## barium zinc selenide (Ba3ZnSe4) (space group #167), +1.6% axial strain along [0001] at fixed cross-section
GW (G0W0 from HSE06) results
computed band-gap energy: 3.09 eV

## ordered Sn0.5Ge1.5Pb3 (space group #119), (001) biaxial strain, ε_∥ = +3%, ε_⊥ = 0
r²SCAN results
mean NN distance: 2.861 Å
minimum distance from Sn to its nearest neighbors: 2.953 Å
longest Sn–neighbour distance in the first coordination sphere: 2.953 Å

## InGa3Al4N2As6 (space group #8)
GFN1-xTB (tight binding) results
average volume per atom: 20.9 Å³ per atom

## Mg2Pb3S4Se (space group Imm2)
r²SCAN results
computed E_g^dir: 0.980 eV